When Li2HF (Pmc21) is calculated with DFT-r2SCAN, the hydrostatic piezoelectric strain constant is 9.0 pC/N, the lowest eigenvalue of the piezoelectric strain tensor d_3jk (field along polar axis 3) is -18.7 pC/N, the maximum shear piezoelectric coefficient is 50.9 pC/N and the highest piezoelectric coupling k² for thickness-shear vibration is 37.0 %.
When tetragonal KLi2NbS4 (No. 121) is calculated with DFT-r2SCAN, the hydrostatic piezoelectric strain constant is 0.0 pC/N, the maximum shear piezoelectric coefficient is 22.9 pC/N and the highest piezoelectric coupling k² for thickness-shear vibration is 3.8 %.
When orthorhombic HF (No. 36) is calculated with DFT-r2SCAN, the hydrostatic piezoelectric strain constant is 10.1 pC/N, the lowest eigenvalue of the piezoelectric strain tensor d_3jk (field along polar axis 3) is -4.1 pC/N, the maximum shear piezoelectric coefficient is 14.8 pC/N and the highest piezoelectric coupling k² for thickness-shear vibration is 4.0 %.
We ran DFT-r2SCAN on Hf3GeO8 (I-42m) and found that its hydrostatic piezoelectric strain constant is 0.0 pC/N, its maximum shear piezoelectric coefficient is 164.9 pC/N and its highest piezoelectric coupling k² for thickness-shear vibration is 66.0 %.